Simulation summary

| compound | space group | theory | result |
|---|---|---|---|
| VRuP | F-43m | PET-MAD-S 1.6 (machine-learned potential) | polycrystalline shear modulus in the Voigt-Reuss-Hill approximation 78.50 GPa; Young's modulus (Voigt–Reuss–Hill average) 208.1 GPa; elastic tensor component C11 271.8 GPa; elastic tensor component C12 162.1 GPa; elastic tensor component C44 99.85 GPa; VRH Poisson's ratio 0.325 |
| CdHg2ZnTe4 | I-4 | PBEsol | polycrystalline shear modulus in the Voigt-Reuss-Hill approximation 16.05 GPa; Young's modulus (Voigt–Reuss–Hill average) 42.90 GPa; elastic tensor component C11 56.43 GPa; elastic tensor component C12 37.11 GPa; elastic tensor component C13 37.26 GPa; elastic tensor component C33 56.68 GPa |